First-principles data

At the r2SCAN meta-GGA level, Hf2FeCo3Ni3 (P1) shows an electronic DOS in a window of about ±0.4 eV centered on the Fermi energy of 0.850 states/eV per atom, a spin polarization P close to the Fermi level of -45.01 %, a maximum atom-resolved spin moment of 2.642 Bohr magnetons and an E_mix (ref. Hf₂FeCo₆ and Hf₂FeNi₆, both C2/m) of 19.18 meV atom⁻¹.
At the r2SCAN meta-GGA level, Al₃Ga₅P₂Sb₆ (Pm) shows a ρ_calc of 4.727 g/cm³, an average distance from each atom to its closest neighbor of 2.544 angstrom, a length of lattice vector a of 7.323 angstrom, a unit-cell parameter b of 4.233 angstrom, a lattice parameter c of 14.06 angstrom and a β (conventional cell) of 100.0 °.